DFT results

## LiAuF6 in R-3, (10-10) surface, 5.8 Å film
DFT (PBE) results
E<sub>vac</sub> − E<sub>VBM</sub>: 7.77 eV